Computed values

| Crystal | Symmetry | System | Functional | Result |
|---|---|---|---|---|
| TiO2 | C2 | N substituting for O (site 3 of 5), 1 in 16 | PBEsol | lattice constant a 8.646 Å; lattice constant b 13.72 Å; lattice constant c 5.544 Å; mean distance from the doped site to its 2 nearest neighbours 1.888 Å; change in volume per atom 1.608 % |
| ruthenium aluminide (RuAl) | P4/mmm | Ga substitutional on Al (Ga_Al), 25% Ga doping, +3% biaxial strain in the (001) plane | PBEsol | lattice constant a 3.065 Å; lattice constant c 2.901 Å; mean distance from the doped site to its 14 nearest neighbours 2.781 Å; change in volume per atom 0.008 % |
| AlB2-type yttrium diboride | P6/mmm | La substitutional on Y (La_Y), on 1 of 8 sublattice sites | r2SCAN | lattice constant a 3.310 Å; lattice constant c 3.930 Å; mean distance from the doped site to its 12 nearest neighbours 2.797 Å; change in volume per atom 2.308 % |
| Li2SbNbO6 | R3 | - | PBE | lattice constant a 5.187 Å; lattice constant c 13.82 Å; density 5.019 g/cm³; mean distance to the nearest neighbour 1.976 Å; mean distance from Li to its 3 nearest neighbours 2.022 Å |
| tungsten tetraboride (WB4) | Immm | Si substitutional on B (Si_B), (001)-oriented, in-plane biaxial strain of +1.5%, 1 of 32 sites doped | PBEsol | lattice constant a 3.002 Å; lattice constant b 5.026 Å; lattice constant c 5.795 Å; mean distance from the doped site to its 4 nearest neighbours 2.073 Å; change in volume per atom 0.722 % |
| CuGaPCl | I2_12_12_1 | - | PBEsol | lattice constant a 5.511 Å; lattice constant b 5.638 Å; lattice constant c 10.40 Å |
| ordered In0.5Ga0.5P0.5Sb0.5 | P3m1 | Pb substitutional on In (Pb_In), on 1 of 9 sublattice sites | PBEsol | lattice constant a 4.226 Å; lattice constant c 7.053 Å; mean distance from the doped site to its 4 nearest neighbours 2.773 Å; change in volume per atom 1.075 % |
| YTh3P8 | Pm | - | r2SCAN | lattice constant a 7.057 Å; lattice constant b 3.815 Å; lattice constant c 9.522 Å |